Computed values

With PBEsol, we obtain for the neutral hydrogen interstitial in YPd7 (#225) (32-site supercell) (remark: doubtful) a DOS near E_F (about ±0.4 eV) of 1.005 states/eV per atom. With PBEsol, we obtain for a (001)-oriented film of Ti2Nb (approximately 13 Å thick, with Zr on the outermost Ti sites) a DOS near E_F (about ±0.2 eV) of 1.557 states/eV per atom.